ZrHf2Se4Te2 [Cm]
functional: r2SCAN+D3(BJ)
lattice parameter a: 19.90 Å
lattice constant b: 3.831 Å
length of lattice vector c: 6.439 Å
theoretical density: 6.897 g cm⁻³
average nearest-neighbor distance: 2.707 Å
angle β between the conventional lattice vectors a and c: 90.24 °

Re3S5Se [P3m1]
functional: TM
remark: doubtful: it includes the strain energy of another functional's geometry
formation energy: -0.28 eV/atom

Ga3Ca4Ge [Pmm2]
functional: r2SCAN
electronic density of states near the Fermi level (within about 0.2 eV): 0.554 states/eV per atom

InCuOTe [P4/nmm]
functional: HSE06
electronic density of states near the Fermi level (within about 0.2 eV): 0.213 states/eV per atom

FeYKCl6 [P312]
functional: LDA
magnetic moment: 0.44 μ_B/atom

BaAgGa3 [I4mm], +2.25% shear strain between [001] and [100]
functional: PET-OMat-S (machine-learned potential)
E(ε) − E(0): 1.099 meV per atom
σ_shear: 0.630 GPa

BiLaRb2S4 [P2/m], at 1 GPa
functional: PBEsol
bulk modulus K: 46 GPa

HgSnCd3Se5 [R3m]
functional: PET-OMat-S (machine-learned potential)
remark: without LO-TO splitting
highest phonon wavenumber at q = 0 (without LO–TO splitting): 157 cm⁻¹